First-principles data

rock-salt HfC (Fm-3m), at 10 GPa; MACE-MPA-0 (machine-learned potential) (remark: without LO-TO splitting); highest optical phonon frequency at Γ: 421 cm-1
Pb3Hg3Sb2WO14 (P321, no. 150); DFT (r2SCAN) (remark: doubtful: it includes the strain energy of another functional's geometry); formation energy per atom: -1.21 eV/atom
antifluorite disodium telluride, +0.8% uniaxial strain along [111]; PW91; lowest optical phonon frequency at Γ (imaginary shown as negative): 128.8 cm-1; mean clamped-ion dielectric constant: 4.276
Cu2CdHfO4 (I4mm); DFT (r2SCAN); electronic DOS in a window of about ±0.2 eV centered on the Fermi energy: 0.253 states/eV per atom
indium gallium oxide InGaO3 (R32, no. 155), -1.5% biaxial strain in the (0001) plane; DFT-PBE (remark: doubtful); orientationally averaged effective hole mass (harmonic average): 2.391 m0
CrFeB (Fmmm); PET-OMat-S (machine-learned potential); volume per atom: 9.1 Å^3/atom
wurtzite SiGe, -3.6% uniaxial strain along [0001]; GFN1-xTB (tight binding); volume per atom: 22.7 Å^3/atom
rock-salt tantalum(III) nitride; DFT-PBEsol; DOS at the Fermi level: 0.410 states/eV per atom; average electron speed at the Fermi level: 9.595 10⁵ m/s; Hill shear modulus: 131.4 GPa; aggregate Young's modulus Y (VRH): 351.3 GPa; c11: 787.2 GPa; c12: 146.0 GPa; vs expt.: TaN (ε, P-62m): Young's modulus 575.65 GPa (293 K)
Ta2As3P (Cm), -2% uniaxial strain along [001]; PET-OMat-S (machine-learned potential) (remark: without LO-TO splitting); highest optical phonon frequency at Γ: 322 cm-1
zinc tin oxide ZnSn3O4 (Pmm2, no. 25); r2SCAN+D3(BJ); volume per atom: 17.0 Å^3/atom
GaIn2P2As (Imm2, no. 44); HSE06@PBE; computed smallest valence-to-conduction band gap at the same k-point: 0.788 eV
SiGeC14 (Imm2), -1.5% biaxial strain in the (001) plane; HSE06@PBE; computed energy band gap: 2.33 eV